* Cs2Tl3NpO6 (C2/m): r2SCAN meta-GGA n-type DOS effective mass 36 m_e, N_c at 300 K 5.5e+21 cm⁻³, splitting between the lowest and second-lowest conduction bands 0.67 eV, hole mass 1.4 m_e, DOS effective mass m*_DOS (holes) 1.6 m_e, valence band effective density of states N_v at 300 K 5.3e+19 cm⁻³
* Cs2MnGeBr6 (Fm-3m): r2SCAN+U+rVV10 n-type DOS effective mass 0.84 m_e, N_c at 300 K 1.9e+19 cm⁻³, energy offset of the next same-spin conduction band 0.67 eV, hole mass 1.3 m_e, DOS effective mass m*_DOS (holes) 2.5 m_e, valence band effective density of states N_v at 300 K 1e+20 cm⁻³
* Cs6VCl8 (Fm-3m): r2SCAN+U+rVV10 n-type DOS effective mass 0.39 m_e, N_c at 300 K 6e+18 cm⁻³, energy offset of the next same-spin conduction band 0.97 eV, energy of the opposite-spin conduction band minimum above the CBM 0.07 eV, hole mass 23 m_e, DOS effective mass m*_DOS (holes) 15 m_e
* K2CaPu3O12 (C2/m): r2SCAN meta-GGA n-type DOS effective mass 7.7 m_e, N_c at 300 K 5.4e+20 cm⁻³, energy offset of the next same-spin conduction band 0.00 eV, energy of the opposite-spin conduction band minimum above the CBM 0.12 eV, hole mass 43 m_e, DOS effective mass m*_DOS (holes) 13 m_e
* CsRb5H6 (C2/m): r2SCAN+rVV10 n-type DOS effective mass 0.84 m_e, N_c at 300 K 1.9e+19 cm⁻³, splitting between the lowest and second-lowest conduction bands 0.69 eV, hole mass 1.0 m_e, DOS effective mass m*_DOS (holes) 2.9 m_e, valence band effective density of states N_v at 300 K 1.2e+20 cm⁻³
* Cs3Pr(PO4)2 (P-3m1): r2SCAN meta-GGA n-type DOS effective mass 0.74 m_e, N_c at 300 K 1.6e+19 cm⁻³, splitting between the lowest and second-lowest conduction bands 0.38 eV, hole mass 9.4 m_e, DOS effective mass m*_DOS (holes) 17 m_e, valence band effective density of states N_v at 300 K 1.8e+21 cm⁻³
* ZnSn2Se4 (C2): r2SCAN+rVV10 n-type DOS effective mass 0.27 m_e, N_c at 300 K 3.4e+18 cm⁻³, splitting between the lowest and second-lowest conduction bands 1.61 eV, hole mass 0.31 m_e, DOS effective mass m*_DOS (holes) 0.53 m_e, valence band effective density of states N_v at 300 K 9.7e+18 cm⁻³
* Fr2MnBr4 (P21/m): r2SCAN+U+rVV10 n-type DOS effective mass 0.35 m_e, N_c at 300 K 5.2e+18 cm⁻³, energy offset of the next same-spin conduction band 0.42 eV, hole mass 4.1 m_e, DOS effective mass m*_DOS (holes) 5.3 m_e, valence band effective density of states N_v at 300 K 3.1e+20 cm⁻³
* MgAl2Br8 (C2/c): r2SCAN+rVV10 n-type DOS effective mass 0.38 m_e, N_c at 300 K 5.9e+18 cm⁻³, splitting between the lowest and second-lowest conduction bands 0.83 eV, hole mass 5.2 m_e, DOS effective mass m*_DOS (holes) 9.1 m_e, valence band effective density of states N_v at 300 K 6.9e+20 cm⁻³
* gadolinium scandium oxide (Pnma): r2SCAN meta-GGA n-type DOS effective mass 4.4 m_e, N_c at 300 K 2.4e+20 cm⁻³, energy offset of the next same-spin conduction band 0.08 eV, hole mass 2.2 m_e, DOS effective mass m*_DOS (holes) 2.9 m_e, valence band effective density of states N_v at 300 K 1.3e+20 cm⁻³
* MgRhPuO6 (P-31c): r2SCAN meta-GGA n-type DOS effective mass 13 m_e, N_c at 300 K 1.2e+21 cm⁻³, energy offset of the next same-spin conduction band 0.07 eV, hole mass 3.2 m_e, DOS effective mass m*_DOS (holes) 5.6 m_e, valence band effective density of states N_v at 300 K 3.4e+20 cm⁻³
* KAg2SbS3 (P-1): r2SCAN meta-GGA n-type DOS effective mass 3.5 m_e, N_c at 300 K 1.7e+20 cm⁻³, splitting between the lowest and second-lowest conduction bands 0.02 eV, hole mass 1.3 m_e, DOS effective mass m*_DOS (holes) 1.3 m_e, valence band effective density of states N_v at 300 K 3.9e+19 cm⁻³
* ordered Ba1.5Sr0.5Ge (Ibam): r2SCAN meta-GGA n-type DOS effective mass 0.18 m_e, N_c at 300 K 1.9e+18 cm⁻³, splitting between the lowest and second-lowest conduction bands 0.37 eV, hole mass 0.43 m_e, DOS effective mass m*_DOS (holes) 0.76 m_e, valence band effective density of states N_v at 300 K 1.7e+19 cm⁻³
* C14H8Br2 (P21): r2SCAN+rVV10 n-type DOS effective mass 6.5 m_e, N_c at 300 K 4.2e+20 cm⁻³, splitting between the lowest and second-lowest conduction bands 0.00 eV, hole mass 5.4 m_e, DOS effective mass m*_DOS (holes) 8.3 m_e, valence band effective density of states N_v at 300 K 6e+20 cm⁻³
* Ca2Gd2NiMnO8 (Cm): r2SCAN+U n-type DOS effective mass 4.3 m_e, N_c at 300 K 2.2e+20 cm⁻³, energy offset of the next same-spin conduction band 0.61 eV, energy of the opposite-spin conduction band minimum above the CBM 0.81 eV, hole mass 0.77 m_e, DOS effective mass m*_DOS (holes) 1.4 m_e
* RbAgH2Br4 (I222): r2SCAN+rVV10 n-type DOS effective mass 0.38 m_e, N_c at 300 K 5.8e+18 cm⁻³, splitting between the lowest and second-lowest conduction bands 2.29 eV, hole mass 3.4 m_e, DOS effective mass m*_DOS (holes) 4.9 m_e, valence band effective density of states N_v at 300 K 2.7e+20 cm⁻³
* BiCdSe2Cl (C2/m): r2SCAN+rVV10 n-type DOS effective mass 0.34 m_e, N_c at 300 K 4.9e+18 cm⁻³, splitting between the lowest and second-lowest conduction bands 0.71 eV, hole mass 0.68 m_e, DOS effective mass m*_DOS (holes) 3.6 m_e, valence band effective density of states N_v at 300 K 1.7e+20 cm⁻³
* InGaMo2O8 (P-3m1): r2SCAN+U n-type DOS effective mass 9.1 m_e, N_c at 300 K 6.9e+20 cm⁻³, splitting between the lowest and second-lowest conduction bands 0.00 eV, hole mass 4.9 m_e, DOS effective mass m*_DOS (holes) 12 m_e, valence band effective density of states N_v at 300 K 1e+21 cm⁻³
* ordered Rb0.75K0.25O2 (I-42m): r2SCAN meta-GGA n-type DOS effective mass 22 m_e, N_c at 300 K 2.6e+21 cm⁻³, energy offset of the next same-spin conduction band 0.00 eV, hole mass 17 m_e, DOS effective mass m*_DOS (holes) 12 m_e, valence band effective density of states N_v at 300 K 1e+21 cm⁻³
* Rb3CePm2S6 (C2/m): r2SCAN+rVV10 n-type DOS effective mass 1.0 m_e, N_c at 300 K 2.6e+19 cm⁻³, energy offset of the next same-spin conduction band 0.20 eV, energy of the opposite-spin conduction band minimum above the CBM 0.05 eV, DOS effective mass m*_DOS (holes) 19 m_e, valence band effective density of states N_v at 300 K 2.1e+21 cm⁻³
* C4H6N14Ni (P-1): r2SCAN+rVV10 n-type DOS effective mass 11 m_e, N_c at 300 K 9.6e+20 cm⁻³, energy offset of the next same-spin conduction band 0.02 eV, energy of the opposite-spin conduction band minimum above the CBM 0.76 eV, hole mass 5.0 m_e, DOS effective mass m*_DOS (holes) 5.4 m_e
* C13H13ClN2O3 (P21): r2SCAN+rVV10 n-type DOS effective mass 6.6 m_e, N_c at 300 K 4.3e+20 cm⁻³, splitting between the lowest and second-lowest conduction bands 0.00 eV, hole mass 5.7 m_e, DOS effective mass m*_DOS (holes) 4.8 m_e, valence band effective density of states N_v at 300 K 2.6e+20 cm⁻³
* Rb2Sr(CO3)2 (R-3m): r2SCAN meta-GGA n-type DOS effective mass 0.65 m_e, N_c at 300 K 1.3e+19 cm⁻³, splitting between the lowest and second-lowest conduction bands 0.72 eV, hole mass 3.3 m_e, DOS effective mass m*_DOS (holes) 4.1 m_e, valence band effective density of states N_v at 300 K 2.1e+20 cm⁻³
* RbAgZnCl4 (P21/m): r2SCAN+rVV10 n-type DOS effective mass 0.41 m_e, N_c at 300 K 6.6e+18 cm⁻³, splitting between the lowest and second-lowest conduction bands 1.29 eV, hole mass 3.1 m_e, DOS effective mass m*_DOS (holes) 7.3 m_e, valence band effective density of states N_v at 300 K 5e+20 cm⁻³